[r2SCAN] CdBiP (C2, no. 5): calculated density = 6.941 g/cm3, mean distance to the closest neighbouring atom = 2.507 Å, lattice parameter along the a axis = 4.822 Å, b = 11.76 Å, unit-cell edge length c = 6.360 Å, β (conventional cell) = 110.8 degrees